## α-cristobalite SiO2(101) with a single-silanol density of 4.9 nm⁻², reaction O-H* + NbF5 → O-NbF4* + HF (first ligand exchange), lateral cell size 1.63 nm²
HSE06-D3(BJ)//r2SCAN+rVV10 results
remark: r2SCAN+rVV10 missed its lab check on barriers
barrier height ΔE‡ referenced to the adsorbed reactant state: 0.68 eV
barrier height measured from the separated reactants: -0.51 eV
reverse barrier height measured from the adsorbed product state: 0.58 eV
effective barrier with desorption included (largest climb from any state to a later one along the reaction path): 0.97 eV

## Cl-terminated Si(100)-(2×1), one Cl per dimer atom, etch step (*Ge)SiCl3 + Cl(g) → *Ge• + SiCl4(g) (Cl• breaking the last Si-Ge back bond, from the Si side; once the site has reacted with 2 Cl2; Ge in place of two of the site's Si neighbours), A = 1.18 nm² per surface cell
rev-vdW-DF2//r2SCAN+rVV10 results
remark: r2SCAN+rVV10 missed its lab check on barriers; includes the strain of a crowded layer; semilocal DFT tends to lower or remove radicals' barriers
intrinsic barrier from the adsorbed state: 0.31 eV
activation energy of the reverse reaction, measured from the adsorbed products: 4.43 eV

## β-Si3N4(0001) terminated with 6.0 NH2 and 6.0 NH groups per nm², reaction Hf-N-H* + Si2Cl6 → Hf-N-Si(SiCl3)Cl2* + HCl (next cycle's ligand exchange; following N-H* + HfCl4 → N-HfCl3* + HCl and then N-HfCl3* + NH3 → N-HfCl2(NH2)* + HCl and then N-HfCl2(NH2)* + NH3 → N-HfCl(NH2)2* + HCl and then N-HfCl(NH2)2* + NH3 → N-Hf(NH2)3* + HCl; the grafted Hf is bonded to one N and two NH2 of the surface; SiCl3 = trichlorosilyl), lateral cell area of 1.50 nm²
rev-vdW-DF2//r2SCAN+rVV10 results
remark: r2SCAN+rVV10 missed its lab check on barriers; a higher saddle may lie on the way; a lower path may exist
forward reaction barrier from the adsorbed state: 0.50 eV
E_TS − E(separated reactants): -1.09 eV
reverse barrier relative to an intermediate state: 0.04 eV
overall reaction barrier, maximum energy rise from any state to a subsequent state, including product desorption: 1.08 eV

## clean silicon (001) 2×1 surface with one germanium atom just beneath the site, reaction BH3(g) → BH2* + H* (dissociative adsorption) at the two atoms of one dimer (bare Si and bare Si), lateral cell area of 2.36 nm²
RPBE//r2SCAN+rVV10 results
remark: r2SCAN+rVV10 missed its lab check on barriers
forward reaction barrier from the adsorbed state: 0.07 eV
E_TS − E(separated reactants): -1.56 eV
activation energy of the reverse reaction: 0.05 eV